formula; symmetry; case; theory; remark; result
Sr4PdPb; Pmn21; (100) surface, 8.0 Å film; vdW-DF-cx; -; electron affinity χ 1.44 eV
TaLaBa₂O₆; Pm, No. 6; neutral lanthanum-on-barium antisite (LaBa), 30-atom cell; r2SCAN; -; "calculated largest spacing between adjacent energy levels near the Fermi level 2.582 eV; calculated HOMO-LUMO energy gap ΔE_HL 0.474 eV"
ZrHfSiO₆; P1, No. 1; -; PBEsol; -; static k value 4.9
Rh₃Fe₃SiGe₂; P6̄, No. 174; -; PBEsol; doubtful: the cell and its end members may not have kept one structure; energy of mixing ΔE_mix (reference states: FeRhGe and FeRhSi, both in space group P6̄2m) 6.049 meV per atom
Ga3AlO6; R3; neutral Ga vacancy (site 1 of 3), 40-atom cell, from the pure elements; PET-OMat-S (machine-learned potential); -; defect formation enthalpy ΔH_f 8.38 eV
YFeNiSi2; I-4m2; -; RPBE; -; calculated energy gap 0.00 eV
Al₃PAsSb (112̄0); P3m1, No. 156; 4.1 Å film; PBE; -; specific surface energy 0.49 J/m2
InScN₂ (1 1 0); P4/mmm, No. 123; 9.1 Å film; CHGNet 0.3.0 (machine-learned potential); -; specific surface energy 0.28 J/m2
WSiC2; R3m; (11-20) surface, 6.2 Å film; PET-OMat-S (machine-learned potential); -; specific surface energy 1.94 J/m2
tetragonal rutile vanadium dioxide (1 0 0); -; 4.6 Å film; PET-OMat-S (machine-learned potential); -; specific surface energy 1.00 J/m2
CdBa₂As₂ (1 0 0); Cmc2₁, No. 36; 9.1 Å film; HSE06@PBE; -; calculated energy gap 1.07 eV
WTaS₄; P6̄m2, No. 187; vanadium-for-tantalum substitution, 1 in 4; PBE+D3(BJ); -; substitution energy E_sub 0.50 eV
VBC (112̄0); P6̄m2, No. 187; 5.5 Å film; PBE; -; D(E) averaged from about 0.2 eV below to about 0.2 eV above E_F 0.567 states/eV per atom
TiMg₂GeO₆; R3, No. 146; gallium-for-germanium substitution (GaGe), 1 in 4; vdW-DF; -; "cell spin magnetic moment 0.995 Bohr magnetons; highest spin magnetic moment among all atomic sites 0.105 Bohr magnetons"
TaAsP (1 0 0); C2/m, No. 12; 4.0 Å film; PET-OMat-S (machine-learned potential); -; specific surface energy 0.90 J/m2
wurtzite magnesium telluride (101̄0); -; 16.0 Å film; LDA; -; valence band maximum below the vacuum level 6.15 eV